Simulation summary

crystal & symmetry & theory & result \\
\hline
ordered Sn$_{0.25}$Ge$_{0.75}$ & Cm & r²SCAN & mean distance from Ge to its 4 nearest neighbours 2.534 Å \\
Ba$_2$Rh$_2$Si$_3$Ge$_3$ & C2 & r²SCAN & mean distance from Ge to its 4 nearest neighbours 2.653 Å; mean distance from Si to its 4 nearest neighbours 2.554 Å \\